Computed values

DFT (r2SCAN) run on interstitial H in a heterostructure of monoclinic HfO2(001) between TaN(001) electrodes, 1.8 Å from the electrode's outer plane at interface 1, 7.5×10¹³ per cm² (remark: one site in one model; includes a wider rearrangement of the stack; not checked against measurements) finished: defect formation energy at the electrode Fermi level, referenced to H2 molecules = -0.93 eV